Simulation summary

RPBE predicts that a 5-atom Au cluster on Ta(110) (lowest form found, unreacted with the surface) (remark: the same calculation in r2SCAN+rVV10 missed its lab check) has an energy released per atom when isolated adatoms aggregate into the cluster (positive if exothermic) of -0.09 eV, a single-atom removal energy, referenced to an isolated adatom on the surface of -0.12 eV, an energy per metal atom referenced to the bulk phase of the metal of -1.13 eV, an average binding energy per atom of the supported cluster, free-atom reference (positive = bound) of 3.58 eV and a reaction energy for dissociation into adsorbed fragments of 3 and 2 atoms of -0.08 eV.
r2SCAN+rVV10 gives a supported Pt_3 cluster on a single layer of WSe2 (best structure from the search, no reaction with the substrate) (remark: this method missed its lab check) an energy released per atom when isolated adatoms aggregate into the cluster (positive if exothermic) of 0.80 eV, a single-atom removal energy, referenced to an isolated adatom on the surface of 1.95 eV, an energy per metal atom referenced to the bulk phase of the metal of 2.64 eV and an average binding energy per atom of the supported cluster, free-atom reference (positive = bound) of 3.47 eV.
HSE06+D3(BJ)//r2SCAN+rVV10 gives 6-atom Mo cluster on α-cristobalite SiO2(101) with 4.9 Cl per 100 Å² (best structure from the search, no reaction with the substrate) (remark: the same calculation in r2SCAN+rVV10 missed its lab check; rests on an intact structure that is metastable against reacting with the surface) an energy released per atom when isolated adatoms aggregate into the cluster (positive if exothermic) of 2.21 eV, an average binding energy per atom of the supported cluster, free-atom reference (positive = bound) of 2.61 eV and a reaction energy for dissociation into adsorbed fragments of 4 and 2 atoms of 3.80 eV.
RPBE predicts that a 6-atom Mn cluster on bare TiN(100) (lowest form found, unreacted with the surface) (remark: the same calculation in r2SCAN+rVV10 missed its lab check) has an energy released per atom when isolated adatoms aggregate into the cluster (positive if exothermic) of 1.03 eV, a single-atom removal energy, referenced to an isolated adatom on the surface of 0.92 eV, an average binding energy per atom of the supported cluster, free-atom reference (positive = bound) of 2.05 eV, a reaction energy for dissociation into adsorbed fragments of 4 and 2 atoms of 1.80 eV and a reaction energy for dissociation into adsorbed fragments of 3 and 3 atoms of 2.11 eV.
rev-vdW-DF2 gives Sb cluster with 6 atoms on H-covered Si(111), at one H per top Si atom (best structure from the search, no reaction with the substrate) (remark: the same calculation in r2SCAN+rVV10 missed its lab check; rests on an intact structure that is metastable against reacting with the surface) an energy released per atom when isolated adatoms aggregate into the cluster (positive if exothermic) of 2.29 eV, a single-atom removal energy, referenced to an isolated adatom on the surface of 2.82 eV, an average binding energy per atom of the supported cluster, free-atom reference (positive = bound) of 2.48 eV, a reaction energy for dissociation into adsorbed fragments of 4 and 2 atoms of 1.25 eV and a reaction energy for dissociation into adsorbed fragments of 3 and 3 atoms of 2.71 eV.
HSE06+D3(BJ)//r2SCAN+rVV10 gives a 4-atom rhodium cluster supported on hydroxylated α-Al2O3(0001) bearing 15.3 bridging OH per square nanometre (best structure from the search, no reaction with the substrate) (remark: the same calculation in r2SCAN+rVV10 missed its lab check) an energy released per atom when isolated adatoms aggregate into the cluster (positive if exothermic) of 1.35 eV, an average binding energy per atom of the supported cluster, free-atom reference (positive = bound) of 2.40 eV and a reaction energy for dissociation into adsorbed fragments of 2 and 2 atoms of 2.88 eV.
r2SCAN+rVV10 predicts that a 2-atom Ru cluster on monolayer 1T-PtSe2 (lowest form found, unreacted with the surface) (remark: this method missed its lab check; rests on an intact structure that is metastable against reacting with the surface; its magnetic state differs between methods) has an energy released per atom when isolated adatoms aggregate into the cluster (positive if exothermic) of 0.06 eV, a single-atom removal energy, referenced to an isolated adatom on the surface of 0.12 eV, an energy per metal atom referenced to the bulk phase of the metal of 3.58 eV and an average binding energy per atom of the supported cluster, free-atom reference (positive = bound) of 3.09 eV.
r2SCAN+rVV10 predicts that Co ad-cluster of 2 atoms on Ru(0001) (best structure from the search, no reaction with the substrate) (remark: this method missed its lab check) has an energy released per atom when isolated adatoms aggregate into the cluster (positive if exothermic) of 0.10 eV, a single-atom removal energy, referenced to an isolated adatom on the surface of 0.20 eV and an average binding energy per atom of the supported cluster, free-atom reference (positive = bound) of 4.13 eV.
r2SCAN+rVV10 gives a 5-atom Mo cluster on θ-TaN(0001), with a full layer of NH in the places of the next N (lowest form found, unreacted with the surface) (remark: this method missed its lab check; a much lower form may have been missed; rests on an intact structure that is metastable against reacting with the surface; the program warned about an electronic state; the slab's magnetism may be an artefact; an idealized termination) an energy released per atom when isolated adatoms aggregate into the cluster (positive if exothermic) of 0.62 eV, a single-atom removal energy, referenced to an isolated adatom on the surface of 0.47 eV, an energy per metal atom referenced to the bulk phase of the metal of 2.61 eV, an average binding energy per atom of the supported cluster, free-atom reference (positive = bound) of 3.38 eV and a reaction energy for dissociation into adsorbed fragments of 3 and 2 atoms of 1.32 eV.
r2SCAN+rVV10 predicts that Ta ad-cluster of 4 atoms on Ir(111) (best structure from the search, no reaction with the substrate) (remark: this method missed its lab check; rests on an intact structure that is metastable against reacting with the surface) has an energy released per atom when isolated adatoms aggregate into the cluster (positive if exothermic) of -0.35 eV, a single-atom removal energy, referenced to an isolated adatom on the surface of -0.36 eV, an energy per metal atom referenced to the bulk phase of the metal of 0.32 eV, an average binding energy per atom of the supported cluster, free-atom reference (positive = bound) of 7.99 eV and a reaction energy for dissociation into adsorbed fragments of 2 and 2 atoms of -0.29 eV.
r2SCAN+rVV10 gives a 2-atom Ni cluster on bare InP(110) (lowest form found, including any reaction with the surface) (remark: this method missed its lab check; an atom lies within the surface; it reacts with the surface, and a lower structure may well be missing) an energy released per atom when isolated adatoms aggregate into the cluster (positive if exothermic) of 0.60 eV, an energy per metal atom referenced to the bulk phase of the metal of 0.56 eV and an average binding energy per atom of the supported cluster, free-atom reference (positive = bound) of 4.28 eV.
PBEsol gives Ag_3 on bare Ge(100)-p(2×2) with tilted (buckled) dimers (best structure from the search, no reaction with the substrate) (remark: the same calculation in r2SCAN+rVV10 missed its lab check; may include a change of the surface itself) an energy released per atom when isolated adatoms aggregate into the cluster (positive if exothermic) of 0.38 eV, an energy per metal atom referenced to the bulk phase of the metal of 0.58 eV and an average binding energy per atom of the supported cluster, free-atom reference (positive = bound) of 2.51 eV.
r2SCAN+rVV10 predicts that a 5-atom W cluster on bare AlN(10-10) (lowest form found, unreacted with the surface) (remark: this method missed its lab check; a larger cell may hold a lower, longer shape) has an energy released per atom when isolated adatoms aggregate into the cluster (positive if exothermic) of 2.28 eV, a single-atom removal energy, referenced to an isolated adatom on the surface of 3.27 eV, an energy per metal atom referenced to the bulk phase of the metal of 2.79 eV, an average binding energy per atom of the supported cluster, free-atom reference (positive = bound) of 5.56 eV and a reaction energy for dissociation into adsorbed fragments of 3 and 2 atoms of 2.89 eV.
HSE06+D3(BJ)//r2SCAN+rVV10 gives a supported W_2 cluster on a single layer of MoSe2 (best structure from the search, no reaction with the substrate) (remark: the same calculation in r2SCAN+rVV10 missed its lab check; rests on an intact structure that is metastable against reacting with the surface) an energy released per atom when isolated adatoms aggregate into the cluster (positive if exothermic) of 1.14 eV, a single-atom removal energy, referenced to an isolated adatom on the surface of 2.28 eV and an average binding energy per atom of the supported cluster, free-atom reference (positive = bound) of 2.92 eV.
r2SCAN+rVV10 gives a 4-atom Ni cluster on bare monoclinic HfO2(-111) (lowest form found, unreacted with the surface) (remark: this method missed its lab check; rests on an intact structure that is metastable against reacting with the surface) an energy released per atom when isolated adatoms aggregate into the cluster (positive if exothermic) of 1.01 eV and a single-atom removal energy, referenced to an isolated adatom on the surface of 1.38 eV.
PBEsol predicts that a supported Ru_2 cluster on a single layer of WS2 (best structure from the search, no reaction with the substrate) (remark: the same calculation in r2SCAN+rVV10 missed its lab check; rests on an intact structure that is metastable against reacting with the surface; a cluster changed between flat and heaped in this method) has an energy released per atom when isolated adatoms aggregate into the cluster (positive if exothermic) of 0.61 eV, a single-atom removal energy, referenced to an isolated adatom on the surface of 1.22 eV, an energy per metal atom referenced to the bulk phase of the metal of 3.70 eV and an average binding energy per atom of the supported cluster, free-atom reference (positive = bound) of 4.07 eV.